Formula; Symmetry; Case; Method; Result; measured
zinc-blende InSb; F-43m; (110) surface, 6.9 Å film; DFT (PBEsol); ionization potential 4.60 eV; ionisation energy = 4.77 eV (single crystal, (110) face, photoelectric threshold)
In4GaPAs4(100) slab; I-4m2; thickness t = 6.3 Å; DFT (PBEsol); surface energy 0.63 J/m²; -